First-principles data

monolayer α-In2Se3-type Al2S2Se whose planes run S, Al, S, Al, Se from the bottom, uniform polarization switching at frozen lattice from the bottom-fourfold, top-sixfold state, s is the path length over every atom, polar form with fourfold metal below / r²SCAN+rVV10 (remark: not checked against measurements) / out-of-plane offset of the central anion from the metals' mean height, positive upward, at s = 0.33 Å: 0.33 Å / out-of-plane offset of the central anion from the metals' mean height, positive upward, at s = 0.66 Å: 0.30 Å / out-of-plane offset of the central anion from the metals' mean height, positive upward, at s = 1 Å: 0.27 Å / out-of-plane offset of the central anion from the metals' mean height, positive upward, at s = 1.34 Å: 0.21 Å / out-of-plane offset of the central anion from the metals' mean height, positive upward, at s = 1.67 Å: 0.15 Å / out-of-plane offset of the central anion from the metals' mean height, positive upward, at s = 2.02 Å: 0.07 Å